crystal, symmetry, case, functional, result
(10-1) Cs2RbFeC6N6 surface, #14, "N termination above C, N and N", r2SCAN meta-GGA, outward relaxation of surface N atoms relative to the slab center -0.28 Å
(110) HP-clinoenstatite magnesium metasilicate surface, -, O termination above Mg, r2SCAN meta-GGA, outward relaxation of surface O atoms relative to the slab center 0.04 Å
(130) Ta3GeN surface, #63, Ge termination above Ta, r2SCAN meta-GGA, outward relaxation of surface Ge atoms relative to the slab center 0.15 Å
Cd2SiO4, Fddd, "(010) surface, ending in 2 O over Cd", r2SCAN meta-GGA, outward relaxation of surface O atoms relative to the slab center -0.03 Å